Task: estimate the r²SCAN result for the B_C–H complex near the interface between SiO2 and the polar faces of 4H-SiC (at a depth of 1.3 Å in 4H-SiC, measured from interface 1 between its Si face (0001) and SiO2) (remark: one site in one model; its depth differs with its charge; not checked against measurements).
Answer: binding energy of H relative to a free H atom (positive if bound), charge state 0 before and after binding 3.08 eV, binding energy with respect to free atomic hydrogen (positive when bound) for EF at the valence band edge of 4H-SiC 3.08 eV, binding energy with respect to free atomic hydrogen for a mid-gap Fermi level in 4H-SiC (positive means favourable) 2.20 eV and H removal energy referenced to the free atom at EF = Ev + Eg of 4H-SiC (positive if bound) 0.90 eV